First-principles data

Calculations on F2HISi (#2) with r2SCAN+D4 yield a formation energy of -1.78 eV per atom.